Computed values

Formula; System; Functional; Remark; Thermochemical threshold at 0 K [eV]
gas-phase ion-pair formation e⁻ + SnH(OMe)3 → SnH(OMe)2⁻ + OCH3⁺ (rearranged) + e⁻; -; PBE0-D3(BJ)//ωB97X-D3(BJ); not checked against measurements; 7.91
dipolar dissociation (DD) channel e⁻ + VOBr3 → O⁻ + [VBr3]⁺ + e⁻ (gas phase); -; CCSD(T)//ωB97X-D3(BJ); "not checked against measurements; some of this molecule's thresholds have a large triples correction"; 13.36
dissociative attachment process e + TiOBr2 → Br + TiOBr⁻ in the gas phase; -; CCSD(T)//ωB97X-D3(BJ); "not checked against measurements; some of this molecule's thresholds have a large triples correction"; 2.47
gas-phase dissociative ionization e⁻ + PhCOOH → C7H5O2⁺ (SMILES [O]C(=O)c1ccccc1) (rearranged) + H + 2 e⁻; parent molecule: benzoic acid; CCSD(T)//ωB97X-D3(BJ); -; 12.10
gas-phase dissociative ionization e⁻ + MeSO3H → CH3SO3⁺ (rearranged) + H + 2 e⁻; parent molecule: methanesulfonic acid; B2GP-PLYP-D3(BJ)//ωB97X-D3(BJ); not checked against measurements; 13.03
gas-phase dissociative ionization e⁻ + ZnH(OiPr) → ZnH⁺ + OiPr + 2 e⁻; -; PBE0-D3(BJ)//ωB97X-D3(BJ); not checked against measurements; 11.52
reaction CHF2CF2CHF2(g) + e⁻ → CHF2CF2(g) + CHF2⁻(g); parent molecule: 1,1,2,2,3,3-hexafluoropropane; ωB97M-V//ωB97X-D3(BJ); not checked against measurements; 3.23
gas-phase electron-impact dissociative ionization MgF + e⁻ → Mg⁺ + F + 2e⁻; -; B2GP-PLYP-D3(BJ)//ωB97X-D3(BJ); not checked against measurements; 12.04
the gas-phase ion-pair formation e⁻ + GeH2 → GeH⁺ + H⁻ + e⁻; -; B2GP-PLYP-D3(BJ)//ωB97X-D3(BJ); not checked against measurements; 10.06
gas-phase electron-impact dissociative ionization WS + e⁻ → S⁺ + W + 2e⁻; -; r²SCAN-D4//ωB97X-D3(BJ); "not checked against measurements; includes a large, rough spin-orbit shift; a ground state's spin is unsure"; 15.10
ion-pair process e⁻ + RuBr2(CO) → [RuBr2]⁻ + [CO]⁺ + e⁻ (gas phase); -; CCSD(T)//ωB97X-D3(BJ); not checked against measurements; 12.51
dissociative ionization of gas-phase CF2BrCF2Br by electron impact to give CF2BrCF2⁺ + Br + 2e⁻; parent molecule: 1,2-dibromotetrafluoroethane; r²SCAN-D4//ωB97X-D3(BJ); -; 11.50
ion-pair process e⁻ + Ru(CO)3(N2) → [Ru(CO)3]⁻ + [N2]⁺ + e⁻ (gas phase); -; B2GP-PLYP-D3(BJ)//ωB97X-D3(BJ); not checked against measurements; 14.55
the gas-phase ion-pair formation e⁻ + IrOBr2 → IrOBr⁺ + Br⁻ + e⁻; -; B2GP-PLYP-D3(BJ)//ωB97X-D3(BJ); "not checked against measurements; spin-contaminated"; 9.28
gas-phase ion-pair formation e⁻ + NHiPr → (CH3)2CNH⁺ + H⁻ + e⁻; parent molecule: isopropylaminyl radical; ωB97M-V//ωB97X-D3(BJ); not checked against measurements; 9.23
the gas-phase dissociative electron attachment e⁻ + Pd(O2CH)2 → Pd(O2CH)⁻ (rearranged) + O2CH; -; ωB97M-V//ωB97X-D3(BJ); not checked against measurements; 1.77